Calculated properties

* added Mn atom in organosilicate glass (SiCOH), methyl-to-silicon ratio 2:3, defect charge 0, ensemble average over cells: DFT (r2SCAN) (remark: not checked against measurements; the glass is a bond-switching model) migration barrier over 10 Å from the lowest-energy site 2.17 eV
* an extra Li atom in amorphous HfSiO4, charge +1, mean over cells: DFT (r2SCAN) (remark: not checked against measurements; a learned potential made the glass) migration barrier over 10 Å from the lowest-energy site 1.01 eV
* additional zirconium atom in the amorphous HfO<sub>2</sub> matrix, defect charge +4, ensemble average over cells: DD-PBE0 on r²SCAN geometries (remark: not checked against measurements; a learned potential made the glass; a saddle is unconfirmed; a lower path may be missing) migration barrier over 10 Å from the lowest-energy site 5.88 eV
* additional ruthenium atom in the amorphous As<sub>2</sub>Se<sub>3</sub> matrix, defect charge 0, ensemble average over cells: DD-PBE0 on r²SCAN geometries (remark: not checked against measurements; a learned potential made the glass; the guest binds to a flaw of the glass in some cells; a lower path may be missing) migration barrier over 10 Å from the lowest-energy site 2.59 eV
* additional rhodium atom in the amorphous Zn<sub>2</sub>SiO<sub>4</sub> matrix, defect charge +1, ensemble average over cells: PBEsol on r²SCAN geometries (remark: not checked against measurements; a learned potential made the glass; a lower path may be missing) migration barrier over 10 Å from the lowest-energy site 2.58 eV
* additional cobalt atom in the amorphous MgAl<sub>2</sub>O<sub>4</sub> matrix, defect charge +1, ensemble average over cells: PBEsol on r²SCAN geometries (remark: not checked against measurements; a learned potential made the glass) migration barrier over 10 Å from the lowest-energy site 1.65 eV
* an extra Mo atom in amorphous Zr2Al2O7, charge +3, mean over cells: DFT (r2SCAN) (remark: not checked against measurements; a learned potential made the glass; a lower path may be missing) migration barrier over 10 Å from the lowest-energy site 4.90 eV
* additional silver atom in the amorphous Si<sub>3</sub>N<sub>4</sub> matrix, defect charge +1, ensemble average over cells: PBEsol on r²SCAN geometries (remark: not checked against measurements; a learned potential made the glass; a lower path may be missing; the guest binds to a flaw of the glass in some cells) migration barrier over 10 Å from the lowest-energy site 3.21 eV
* additional magnesium atom in the amorphous HfO<sub>2</sub> matrix, defect charge +2, ensemble average over cells: HSE06 on r²SCAN geometries (remark: not checked against measurements; a learned potential made the glass; a lower path may be missing) migration barrier over 10 Å from the lowest-energy site 2.88 eV
* additional silver atom in the amorphous InGaZnO<sub>4</sub> matrix, defect charge +1, ensemble average over cells: PBEsol on r²SCAN geometries (remark: not checked against measurements; a learned potential made the glass) migration barrier over 10 Å from the lowest-energy site 1.76 eV
* interstitial metal atom, Rh, in a-SiN:H with hydrogen concentration of 20 at.%, defect charge 0, ensemble average over cells: r²SCAN+rVV10 on r²SCAN geometries (remark: not checked against measurements; the glass is a bond-switching model; a lower path may be missing; the guest binds to a flaw of the glass in some cells) migration barrier over 10 Å from the lowest-energy site 2.09 eV
* extra silver atom in phosphosilicate glass with a 1:8 P-to-Si ratio, defect charge +1, ensemble average over cells: DD-PBE0 on r²SCAN geometries (remark: not checked against measurements; the glass is a bond-switching model) migration barrier over 10 Å from the lowest-energy site 1.10 eV